Simulation summary

## ZrMoWO<sub>8</sub> (#156)
r2SCAN+D3(BJ) results
remark: doubtful: it relaxed to a cell whose proportions differ from the given one's by over 8%
formation energy: -2.61 eV atom⁻¹

## ordered Ta<sub>0.5</sub>Nb<sub>0.5</sub>Te<sub>4</sub> (#89)
SCAN results
formation energy: -0.29 eV atom⁻¹

## ordered PdSe<sub>0.5</sub>S<sub>1.5</sub> (#4), Bi<sub>Se</sub>, 1 out of 4
HSE12s results
density of electronic states g(E) within roughly 0.4 eV on either side of the Fermi level: 0.140 states/eV per atom

## Nb<sub>3</sub>VN<sub>4</sub> (#156)
r2SCAN meta-GGA results
density of electronic states g(E) within roughly 0.2 eV on either side of the Fermi level: 0.374 states/eV per atom

## BaRu2As2, (101) film, about 8 Å thick (on the ordered crystal's own axes), with Bi for the outermost As
BLYP results
density of electronic states g(E) within roughly 0.2 eV on either side of the Fermi level: 0.925 states/eV per atom

## Ta<sub>5</sub>AlSi<sub>2</sub> (#69)
r2SCAN+SOC results
density of electronic states g(E) within roughly 0.4 eV on either side of the Fermi level: 0.233 states/eV per atom

## NaC<sub>4</sub>N<sub>3</sub> (#2)
HSE06 hybrid DFT results
a-axis lattice constant: 3.834 angstrom
lattice parameter b: 7.770 angstrom
unit cell dimension c: 9.266 angstrom

## NbCu<sub>2</sub>(10-10) surface (#191), 11.0 Å thick film
N12 results
vacuum work function: 4.73 eV

## GdCuO<sub>2</sub>(11-20) surface (#166), 7.2 Å thick film
DFT (PBEsol) results
IP: 3.80 eV

## ordered Mg<sub>0.2</sub>Cd<sub>0.4</sub>Hg<sub>0.4</sub>S(100) surface (#44), 4.1 Å thick film
HSEsol results
conduction band minimum below the vacuum level: 3.84 eV

## Cs3MnI5 (I4/mcm), neutral Cs interstitial, 36-atom cell
DD-RSH-CAM results
calculated largest E<sub>g</sub> near the Fermi energy: 4.566 eV
calculated occupied-unoccupied gap: 1.037 eV
total spin moment per cell: 21 Bohr magnetons
max. atomic spin moment m<sub>s</sub>: 4.778 Bohr magnetons

## BaFe<sub>2</sub>Si<sub>2</sub>(101) surface (#139), 15.2 Å thick film
DFT-LDA results
remark: doubtful: it includes the strain energy of another functional's geometry
specific surface energy: 1.87 J m-2

## Ca5Au2 (C2/c), (001) surface, 11.4 Å film
DFT (PBEsol) results
vacuum work function: 2.95 eV

## MgY<sub>2</sub>Te<sub>4</sub>(001) surface (#12), 13.1 Å thick film
DFT (PBEsol) results
IP: 4.48 eV

## ordered ScSe<sub>0.8</sub>S<sub>0.2</sub> (#87), Cl<sub>Se</sub>, 1 out of 12
DFT-LDA results
density of electronic states g(E) within roughly 0.4 eV on either side of the Fermi level: 0.568 states/eV per atom

## NbWAlC (P-3m1)
r2SCAN-L results
density of electronic states g(E) within roughly 0.4 eV on either side of the Fermi level: 0.425 states/eV per atom